Calculated properties

[DFT (PBEsol)] Sc2CaSnO6 (space group R3): ΔHf = -2.95 eV/atom
[optB88-vdW] Ga5AsSb4 (space group Cm) (remark: doubtful: it includes the strain energy of another functional's geometry): ΔHf = -0.17 eV/atom
[hybrid DFT (HSE06)] orthorhombic Ca2Ru4Ge2AsP (space group Amm2): ΔHf = -0.81 eV/atom
[DFT (LDA)] monoclinic Ag2CdGeTe2Se2 (space group C2): ΔHf = -0.16 eV/atom
[MS0] hexagonal CaZn2Si2 (space group P63/mmc) (remark: doubtful: it includes the strain energy of another functional's geometry): ΔHf = 0.02 eV/atom
[MACE-MPA-0+D3(BJ) (machine-learned potential)] monoclinic Li2Zn2AsP (space group Cm): ΔHf = -0.52 eV/atom
[MACE-MPA-0 (machine-learned potential)] orthorhombic K3InP2 (space group Ibam): ΔHf = -0.39 eV/atom
[rVV10] monoclinic Al2SeS (space group P2/m): ΔHf = -0.86 eV/atom